At the r2SCAN level, Li4Pd3Si (space group R32) shows a mean Bader charge (Li) of 0.85 e, a mean Bader charge (Pd) of -1.33 e and a mean Bader charge (Si) of 0.59 e.

At the r2SCAN level, Mn$_{4}$Te$_{3}$Se (space group P$\bar{6}$m2, no. 187) shows a nearest neighbours (Mn–Se) of 2.78 Å and a nearest neighbours (Mn–Te) of 2.88 Å.

According to r2SCAN shifted to the HSE06 gap, MgCN2 (space group I-42d) has an onset of direct absorption at 1 per μm of 6.14 eV, a calculated onset above band gap of 0.68 eV, an onset of direct absorption at 10 per μm of 6.91 eV, a direct absorption at 589 nm of 0.00 per μm and an efficiency of an ideal solar cell 0.5 μm thick by direct absorption of 0.0 %.

At the r2SCAN+rVV10 level, anti-Th3P4-type Nd$_{4}$Sb$_{3}$ shows an interband ε2 (0.5 eV) of 63, an interband ε2 (0.75 eV) of 12, an interband ε2 (1 eV) of 15, an interband ε2 (1.25 eV) of 17, an interband ε2 (1.5 eV) of 13 and an interband ε2 (2 eV) of 9.4.